Computed values

FeMo3 (Pm-3n), on the lattice of V3Fe | PET-OMat-S (machine-learned potential) | bulk elastic modulus: 492 GPa
RbK5P2 (P3m1) | DFT-PBEsol | bulk elastic modulus: 15 GPa
Ti6CO2 (P-31m) | DFT (r2SCAN) | bulk elastic modulus: 196 GPa
SnGe (P63mc) | DFT (LDA) | bulk elastic modulus: 56 GPa
AsSeF (P21) | SevenNet-0+D3(BJ) (machine-learned potential) | bulk elastic modulus: 10 GPa
Ta3Zr (Fm-3m), on the lattice of TiTa3 | AM05 | bulk elastic modulus: 224 GPa
Hf3PO (Cmcm), on the lattice of Hf3PN | DFT (r2SCAN) | bulk elastic modulus: 182 GPa
Sr2SiO4 (I4/mmm) | DFT (LDA) | bulk elastic modulus: 154 GPa
Y3AsOS2 (C2/m) | MACE-MPA-0 (machine-learned potential) | bulk elastic modulus: 66 GPa
MgTaCo6 (P4/mmm) | DFT (r2SCAN) | bulk elastic modulus: 181 GPa
LaIr2SnSi (I4mm) | PET-OMat-S (machine-learned potential) | bulk elastic modulus: 120 GPa
PbCd3S3Se (P4/mmm) | PET-OMat-S (machine-learned potential) | bulk elastic modulus: 59 GPa
NiMnSrSi2 (C2) | PET-OMat-S (machine-learned potential) | bulk elastic modulus: 56 GPa
YCd4 (Pmma) | DFT-PBEsol | bulk elastic modulus: 64 GPa
MgBaTe2 (P4/mmm) | DFT (r2SCAN) | bulk elastic modulus: 35 GPa
MgMnAu2 (Fm-3m) | DFT-PBEsol | bulk elastic modulus: 115 GPa